Computed values

Calculations on Ag8SiGe3S12 [P1] with r²SCAN yield a density of 4.701 g/cm³, a mean distance to the nearest neighbour of 2.301 Å, a lattice constant a of 6.673 Å, a lattice constant b of 6.698 Å, a lattice constant c of 11.81 Å and a mean distance from Si to its 4 nearest neighbours of 2.141 Å.
Calculations on the (010) face of WRuCu2Al6 [Amm2, #38] (8.5-Å-thick slab) with SOGGA (remark: doubtful: it includes the strain energy of another functional's geometry) yield a surface energy of 1.7 J/m².
With v2-sregTM, we obtain for a neutral aluminum monovacancy in Mg2TaAlB8 [P6/mmm, #191] (cell size N_atoms = 48) a density of states within about 0.4 eV of the Fermi level of 0.199 states/eV per atom.
Calculations on ordered Y3Sc0.5In0.5N4 [P2/m, #10] with HSE yield a calculated widest gap near the Fermi level of 1.430 eV and a calculated gap between filled and empty levels of 1.430 eV.
Calculations on Co3AgCu3 [P63mc, #186] with GGA-PBEsol yield a lattice constant a of 2.550 Å and a lattice constant c of 29.34 Å.
Calculations on Sc4C3 [I-43d, #220] with GGA-PBEsol yield an onset of strong absorption (10 per μm) of 1.204 eV, a reflectance at 589 nm of 51.15 %, a refractive index at 589 nm of 4.297, an extinction coefficient at 589 nm of 2.670, a refractive index at 193 nm of 2.025 and an extinction coefficient at 193 nm of 2.096.
Calculations on Nb3WCN3 [P3m1, #156] with r²SCAN yield a volume of 11 Å³ per atom.
Calculations on the (110) surface of AgAuSn [F-43m] (9.0 Å film) with HSE yield a calculated band gap of 0.0 eV.
Calculations on a phosphorus-for-oxygen substitution (6-fold site) in Ca2Ga2O5 [Ima2, #46] (1/20 substitution) with r²SCAN+D4 yield a substitution energy of 7.3 eV.
With HSE, we obtain for a neutral thulium monovacancy in TmNi4In [F-43m, #216] (cell size N_atoms = 24) (remark: doubtful) a density of states within about 0.4 eV of the Fermi level of 0.672 states/eV per atom and a net spin moment of the cell of 10.34 μB.
Calculations on Al substituting for Pd in TaPd [P4/nmm] (1 in 16) with r²SCAN yield a lattice constant a of 3.290 Å, a lattice constant c of 6.062 Å, a mean distance from the doped site to its 14 nearest neighbours of 2.927 Å and a change in volume per atom of 0.101 %.
Calculations on a slab model of the (110) surface of La3Zn2Al (ca. 13 Å thick) with GGA-PBEsol yield a lattice constant a of 5.185 Å, a lattice constant b of 11.37 Å, a mean distance to the nearest neighbour of 3.125 Å and a height between the outermost atoms of 10.42 Å.
With r²SCAN, we obtain for MgFeO2 [P4/mmm] a density of states within about 0.4 eV of the Fermi level of 0.510 states/eV per atom, a spin polarisation near the Fermi level of -99.98 %, a largest spin moment on one atom of 3.659 μB and an energy of mixing from FeO and MgO in the Fm-3m structure of 51.97 meV/atom.
Calculations on a scandium-for-magnesium substitution in MgMoN2 [P63/mmc, #194] (1/8 substitution) with r²SCAN+rVV10 (remark: doubtful: the moment doesn't fit the electron count, so bands are partly filled on this k-mesh) yield a net spin moment of the cell of 0.888 μB and a largest spin moment on one atom of 0.084 μB.
Calculations on a germanium-for-aluminum substitution (next to 1 As and 3 P) in Al3B2P4As [Cm, #8] (1/21 substitution) with GGA-PBEsol (remark: doubtful: the cell isn't fully relaxed) yield a substitution energy of 1.4 eV.
With MACE-MPA-0+D3(BJ) (machine-learned potential), we obtain for ordered Ba0.5Sr1.5Cu2O3 [P1, #1] a shear modulus (Hill average) of 19.77 GPa, a Young's modulus (Hill average) of 52.63 GPa, a highest zone-centre vibration of the computed cell of 731.9 cm⁻¹, an energy of mixing from Ba2Cu2O3 and Sr2Cu2O3 in the C2/m structure of 5.425 meV/atom, a Poisson's ratio (Hill average) of 0.331 and a longitudinal speed of sound in a polycrystal of 4.077 km/s.